Computed values

When a neutral V<sub>Cu</sub> center in BCaCuN (P4/nmm) (32-atom cell) is calculated with HISS, the mean density of states in a window of roughly ±0.4 eV centred on E<sub>F</sub> is 0.228 states/eV per atom.
When a neutral Zr vacancy (12-fold site) in Zr4MoIn3 (P4/mmm) (32-atom cell) is calculated with HSE06, the mean density of states in a window of roughly ±0.4 eV centred on E<sub>F</sub> is 0.426 states/eV per atom.
When Hf2NbSnS8 (P2/m) is calculated with TM, the mean density of states in a window of roughly ±0.4 eV centred on E<sub>F</sub> is 0.275 states/eV per atom.
We ran optB86b-vdW on a Rh<sub>Nb</sub> center (8-fold site) in gamma-pentaniobium trisilicide (1 in 20) and found that its mean density of states in a window of roughly ±0.4 eV centred on E<sub>F</sub> is 0.736 states/eV per atom.
We ran r2SCAN+D3(BJ) on a neutral Zr vacancy (next to 6 Se) in Zr3Se2Te4 (P-3m1) (36-atom cell) and found that its mean density of states in a window of roughly ±0.4 eV centred on E<sub>F</sub> is 0.394 states/eV per atom.
When Y3Ru3Ga8 (C2/m) is calculated with mTASK, the mean density of states in a window of roughly ±0.4 eV centred on E<sub>F</sub> is 0.441 states/eV per atom.
We ran rev-vdW-DF2 on a neutral Pd<sub>Te</sub> center (next to 3 Pd) in PdTe<sub>4</sub>Zr (P-3m1) (24-atom cell) and found that its mean density of states in a window of roughly ±0.4 eV centred on E<sub>F</sub> is 0.411 states/eV per atom.
We ran HSE06 on a neutral Sb vacancy (4-fold site) in Sr2Ir4GeSb3 (P-4m2) (30-atom cell) (remark: doubtful: the average over energy may be far from the value at the Fermi level itself, and can even change the other way) and found that its mean density of states in a window of roughly ±0.4 eV centred on E<sub>F</sub> is 0.366 states/eV per atom.
When Pd<sub>5</sub>Ti<sub>3</sub> (P4/mmm) is calculated with optB88-vdW, the mean density of states in a window of roughly ±0.4 eV centred on E<sub>F</sub> is 0.809 states/eV per atom.
When LaRu<sub>2</sub>YZn (Imm2) is calculated with HISS, the mean density of states in a window of roughly ±0.4 eV centred on E<sub>F</sub> is 0.413 states/eV per atom.
We ran PBEsol on Cu3Pd5Sn3 (Cm) and found that its mean density of states in a window of roughly ±0.4 eV centred on E<sub>F</sub> is 0.361 states/eV per atom.
We ran BEEF-vdW on a neutral V<sub>Ni</sub> center (site 2 of 4) in Al<sub>4</sub>CuIrNi<sub>2</sub> (Pmm2) (32-atom cell) and found that its mean density of states in a window of roughly ±0.4 eV centred on E<sub>F</sub> is 0.320 states/eV per atom.